According to HSE06-D3(BJ)//r²SCAN+rVV10 with a CCSD(T) cluster correction, the reaction Cl(g) + H* → HCl(g) (abstraction by a radical) at a surface Si atom on H-covered Si(111) (1.15 nm² cell) (remark: r2SCAN+rVV10 missed its lab check on barriers; a lower path may exist; a state is metallic, and so sensitive to the k-mesh; its electronic state is in doubt; other bonds change too; the surface has already gained unpaired spins) has an activation energy Ea measured from the adsorbed state of 0.96 eV.